Computed values

Within r²SCAN+rVV10, a superlattice of alternating (111) layers of perovskite BaTiO3 and BaZrO3 (1 and 1 cation planes in turn, stress-free, space group Fm-3m) (remark: not checked against measurements) is found to have an average distance from Ba to its bonded neighbors of 2.889 angstrom, a length of the shortest bond to any barium atom of 2.889 angstrom, an effective number of neighbours coordinating barium of 12.0, a maximum displacement of barium atoms from their ideal sites of 0.00 angstrom, an average distance from Zr to its bonded neighbors of 2.103 angstrom and a length of the shortest bond to any zirconium atom of 2.103 angstrom.

Within r²SCAN+rVV10, the band of the Ga-O stretch of OH bonded to Ga and W (mixed with the antisymmetric W-F stretch of F bonded to W; Ga-F stretch of F bonded to Ga and W; one mode per cell) at the reacting site before the step O-WF5* + H2O → O-WF4(OH)* + HF (earlier: WF6 binds at O-H and loses F as HF) on a-InGaZnO4 terminated by OH at an areal density of 6.9 nm⁻² (simulation cell of 1.2 nm²) (remark: one small patch, and a learned potential made the glass) is found to have a d_avg of the bonds involved in the stretching mode of 1.967 angstrom, a longitudinal interatomic force constant (Cartesian IFC) of the bond of 6.4 eV/Å² and a portion of the band attributable to the stated motion of 39 %.

A N–B defect pair (NGe–BGe) in Ge (overall spin moment 2 μB when the defect charge is -2, 1 μB when it is -3) was studied in HISS (remark: one charge is never the lowest (negative U); the spin is unsure; it has rearranged away from the named sites; the pair isn't bound at some charges; such values missed their lab check), where its free-to-bound emission linewidth at 0 K (hole capture in charge state -3) equals 0.15 eV.

Within harmonic transition-state theory on r²SCAN+rVV10//rev-vdW-DF2, the reaction Rh(C2H4)2(acac)* → Rh(C2H4)2* + acac* on Rh(211) precovered with 4.5 Si per nm² (1.78 nm² cell, acac: acetylacetonate) (remark: the same calculation in rev-vdW-DF2 missed its lab check on clean surfaces' barriers; the slab's lower magnetic state isn't used; may be too fast, as any rise to the separated fragments isn't counted) is found to have a log10(k1/s⁻¹), forward step, T = 200 °C of 7.4, a log10(k1/s⁻¹), forward step, T = 300 °C of 8.6, a log10(k1/s⁻¹), forward step, T = 400 °C of 9.4 and a log10 of the fraction of gas-phase collisions with the surface that lead to reaction at 300 °C of 0.0.

An O atom (bonded to 2 Ga and 1 Zn; 2.98 Å from the defect) at interstitial H (charge +1; as a hydroxyl; nearest metals In at 2.7 Å, In at 2.8 Å, Zn at 2.8 Å, Zn at 2.8 Å and Ga at 3.1 Å) in non-crystalline In–Ga–Zn oxide with [In]:[Ga]:[Zn] = 2:1:3 was studied in HSE06 on r²SCAN geometries (remark: such values missed their lab check; a learned potential made the glass; includes a lasting rearrangement of the glass), where its ¹⁷O QCC (C_Q) equals 4.99 MHz.

Within rev-vdW-DF2, SiH3CH3 adsorbed on Si-terminated PtSi(011) (axes b < a < c) precovered with 3.8 CH3 per nm² (A = 1.58 nm²) is found to have an intra-adsorbate C–H bond length of 1.10 angstrom, an intra-adsorbate C–Si bond length of 1.88 angstrom and a longest silicon-hydrogen bond length in the adsorbate of 1.50 angstrom.

MoOCl4(ads) → MoCl4(ads) + O(ads) on tetragonal MoSi2(112) (Si termination, Si precoverage 16.9 nm⁻²) (A = 1.24 nm²) was studied in r²SCAN+rVV10//rev-vdW-DF2 (remark: the same calculation in rev-vdW-DF2 missed its lab check on clean surfaces' barriers; the layer has a lower arrangement that the search missed; the surface itself rearranges; counts from the reactant's rearranged layer; only an estimate, as no saddle converged), where its apparent activation barrier, referenced to the gas-phase reactant equals -3.24 eV.

diffusion of the pair of substitutional S and a vacancy on Ru sites along the Σ9 (221)[1-10] symmetric tilt grain boundary in CsCl-type RuAl was studied in RPBE (remark: not checked against measurements; a path might leave an antisite behind; the defect's lowest form includes an antisite, and might come apart), where its lowest activation energy for migration along the boundary minus that in the bulk equals -0.09 eV and its migration barrier in the easiest direction minus the bulk's, plus the segregation energy equals -1.94 eV.

the reaction Ir(MeCp)(cod)* + O* → Ir(cyclo[C(CH2)CHCHCHCH])(cod)* + OH* on Ir(111) precovered with 5.0 O per nm² (1.61 nm² cell, cod: 1,5-cyclooctadiene) was studied in r²SCAN+rVV10//rev-vdW-DF2 (remark: the same calculation in rev-vdW-DF2 missed its lab check on clean surfaces' barriers), where its transition-state energy relative to the separately adsorbed reactants equals 1.56 eV.

Within rev-vdW-DF2 with HSE06 band edges, a Mn substitutional on Ga (MnGa) in luzonite Ga3AlAs4 (P-43m) (ordered alloy, chemical potentials referenced to the elemental phases) (remark: not checked against measurements) is found to have an energy of defect formation with the Fermi level at the gap centre of 1.15 eV and a preferred defect charge q with the electron chemical potential at mid-gap of -1 e.

interstitial Ge in H-free amorphous SiOC at 9% C (q = +2, EF = Eg/2 above the VBM, average of the lowest-energy sites of all cells) was studied in PBEsol on r²SCAN geometries (remark: not checked against measurements; the glass is a bond-switching model), where its E_sol (ref. bulk Ge) equals 2.64 eV and its solution energy relative to a free germanium atom equals -1.51 eV.

The band of the bend of OH bonded to two Al (mixed with the Al-O stretch of OH bonded to two Al; the 3rd highest in wavenumber of 4 such; 2 modes per cell) at the reacting site after the step O-H* + Hf(MeCp)2Me(OMe) → O-Hf(MeCp)2(OMe)* + CH4 on hydroxylated α-Al2O3(0001) with a bridging OH density of 15.3 nm⁻² (simulation cell of 1.4 nm²) was studied in PBEsol (remark: not checked against measurements; the product may have lower forms; less sure, as it couples to atoms that were held), where its IIR per cell (E ⊥ surface) equals 53 km/mol.

Within PBE0-D3(BJ)/SMD//B3LYP-D4 with no outer waters, the aqueous conversion of [WO3(C2H4NO2)(C2H5NO2)]⁻ (distorted octahedral, singlet, ligand bound by 1 amine N and 2 carboxyl O, protonated at amine N) to [WO2(C2H4NO2)(C2H5NO2)(OH)2]⁻ (octahedral, singlet, ligand bound by 1 amine N and 1 carboxyl O, protonated at amine N) (balanced by liquid water; ligand, in any protonation state: glycinate) (remark: not checked against measurements) is found to have a standard free energy change ΔG° at 25 °C of 20.0 kJ mol⁻¹.

a single sodium adatom supported on monolayer PtSe2 in the 1T phase was studied in r²SCAN+rVV10 (remark: this method missed its lab check on barriers; may depend on the cell and k-mesh), where its activation energy for adatom hopping along the easiest direction equals 0.112 eV.

The reaction ZnEt2 → ZnEt* + Et* (dissociative adsorption) on clean silver (111) surface (surface supercell of 1.15 nm²) was studied in rev-vdW-DF2//r²SCAN+rVV10 (remark: not checked against measurements), where its adsorption energy prior to reaction, negative for binding equals -0.63 eV and its energy of reaction, from isolated reactants to product equals -0.44 eV.

Within r2SCAN, a silicon vacancy near the interface of HfO2/SiO2 on Si0.75Ge0.25(001) coherently strained to Si (1.6 Å into Si0.75Ge0.25 from interface 4, lower (001) face of Si0.75Ge0.25 against SiO2, site bonded to 4 Si) (remark: one site in one model; one charge is only metastable; the defect moves or rebonds away from this site; includes a wider rearrangement of the stack; the same calculation in HSE06 missed its lab check) is found to have an Et − Ev (+2/+1), Si0.75Ge0.25 of -1.26 eV.

Within harmonic transition-state theory on rev-vdW-DF2, NH2(ads) → NH(ads) + H(ads) on Mo(321) with a preadsorbed NH density of 14.4 nm⁻² (A = 1.11 nm²) (remark: this method missed its lab check on clean surfaces' barriers; the barrier may be too high, as the path starts above the reactants' lowest state; the layer rearranges into a higher form than its reference, and a lower one may exist; the search may have missed a lower arrangement of the layer) is found to have a log10(k1/s⁻¹), forward step, T = 200 °C of -3.8, a log10(k1/s⁻¹), forward step, T = 300 °C of -0.9, a log10(k1/s⁻¹), forward step, T = 400 °C of 1.2 and a lg(k_rev/s⁻¹) at 300 °C, site-normalised, unit coverages of -1.2.

The etch step F2(g) → F (on 1 O and 1 Zr) + F (on 1 Zr), with the surface's Zr-O parted (F2 breaking its F-F bond) on adsorbate-free monoclinic ZrO2(-111) (in-plane cell area of 1.33 nm²) was studied in HSE06-D3(BJ)//r²SCAN+rVV10, where its calculated energy gap Eg of the thin slab with its surface states prior to the reaction equals 5.25 eV, its vacuum-referenced highest occupied eigenvalue of the slab prior to the step equals -7.57 eV, its pre-reaction lowest unoccupied energy level of the slab with respect to vacuum equals -2.32 eV and its calculated E_gap (thin slab, incl. surface states, products adsorbed) equals 4.28 eV.

A vacancy of In next to interstitial H in CuAu-I ordered InGaAs2 (P-4m2) (In and Ga in alternate (001) planes (the real alloy is mostly random), charge -1, Cs symmetry, local vibrational mode: the 3rd highest of 3, a bend or wag of H across its bond to As) was studied in RPBE at r²SCAN's lattice, where its harmonic frequency calculated in the 64-atom host supercell with one k-point equals 502 cm⁻¹.

Within PBEsol ΔSCF on r²SCAN+rVV10 geometries, an O atom (bonded to C, and to Ga of the surface) of intact adsorbed hexafluoroacetylacetone (enol) on bare, unpassivated (110) GaAs (at a coverage of 0.74/nm²) (remark: its lab check passed, but had no case like this) is found to have an O 1s core-level binding energy (CLBE, from the surface's pre-adsorption vacuum level, aligned to one measured peak) of 536.22 eV.

Within PBEsol on r²SCAN geometries, an Na atom occupying an Zr site in amorphous Zr41Si11N48 (arithmetic mean over sites) (remark: not checked against measurements; a learned potential made the glass; some hops don't start from their lowest state; some hops differ from the host atom's; sites were chosen for an easy hop of the host's atom) is found to have a binding energy of the solute–V_Zr pair at neighbouring sites (positive = bound) of -0.87 eV.

Within PBE0-D3(BJ) on r²SCAN+rVV10 geometries, the reaction Sr-O + HCl → Sr-Cl + H-O of one molecule with one Sr-O bond in amorphous SrTiO3 (at one 2.66 Å bond picked for a low transition state, with the attacked Sr bonded to 7 O, and the leaving O to 1 Ti and 3 Sr at angles of 81°, 107° and 136° to the bond) (remark: the same calculation in r2SCAN+rVV10 missed its lab check on reaction energies; a learned potential made the glass; other bonds change too; the search is unsure in glasses with a metal; the molecule falls apart with no barrier) is found to have a ΔE_rxn (vs. free molecule + empty glass, negative = favourable) of -2.04 eV.

Within r²SCAN+rVV10, the reaction CoCp2 → Co(C5H5)* + C5H5* (dissociative adsorption) on bare TiN film surface, (100) orientation (surface supercell of 1.16 nm²) is found to have a ΔE_ZPE of the product state, referenced to the separated reactants of 0.00 eV.

The etch step (*O)SiCl3 + HCl(g) → *OH + SiCl4(g) (HCl breaking the last Si-O back bond; once the site has reacted with 1 HCl) on α-quartz SiO2(0001) with 9.7 geminal silanols per nm² (1.44 nm² cell) was studied in HSE06-D3(BJ)//r²SCAN+rVV10 (remark: not checked against measurements), where its pre-reaction adsorption energy (negative = favorable) equals -0.35 eV, its relative energy of the separated products (separated reactants = 0) equals 0.06 eV, its relative energy of the adsorbed product state (separated reactants = 0) equals -0.51 eV and its desorption energy E_des of the volatile product equals 0.57 eV.